Computed values

Nb on W's site beside a vacancy of S in free-standing monolayer 2H-WS2 by rev-vdW-DF2 -> stable charge state at midgap Fermi level -1 e
vacancy of Sn beside a vacancy of S in free-standing monolayer 1T-SnS2 by HSE06 (remark: a further charge may be stable; a charge is only barely stable) -> stable charge state at midgap Fermi level 0.00 e, highest thermodynamically stable charge state 2 e, most negative stable charge state -2 e